Calculated properties

Ta2GaB (R3m) (on the lattice of Ta2GaC) was studied in r2SCAN, where its nearest-neighbor distance averaged over all atoms equals 2.338 Å and its average of the 6 shortest interatomic distances from the B site equals 2.190 Å.
Within r2SCAN, OsCs₂O₂F₄ (C2/m) (+2.4% uniaxial deformation along [001], cell otherwise fixed) is found to have a nearest-neighbor distance averaged over all atoms of 2.159 Å, a d_min(O–first shell) of 1.737 Å and a largest O–ligand distance in the first coordination shell of 1.737 Å.
YCO (C2/m) (fixed LaCO cell) was studied in HSE06, where its nearest-neighbor distance averaged over all atoms equals 1.908 Å and its average of the 4 shortest interatomic distances from the Y site equals 2.356 Å.
ordered Mg₀.₂₅Cd₀.₇₅S (P4̄3m) ((001) plane strained biaxially by -2.4%, remaining dimensions unchanged) was studied in HSE06, where its nearest-neighbor distance averaged over all atoms equals 2.450 Å, its d_min(Mg–first shell) equals 2.416 Å and its largest Mg–ligand distance in the first coordination shell equals 2.416 Å.